With DD-PBE0 on HSE06 geometries, we obtain for a N–Si defect pair (Nᵢ–Si_Hf) in monoclinic HfO₂ (P2₁/c) (charge +2, spin 1/2, about C1 symmetry, nucleus: Hf with 7 O at 1.99 to 2.26 Å, 3.2 Å from the atom with the most spin) (remark: the isotropic part lacks core polarization) a Hf-177 isotropic HFCC of 5.89 MHz and a ¹⁷⁷Hf dipolar HFC A_dip (A∥ = A_iso + 2A_dip) of 0.91 MHz.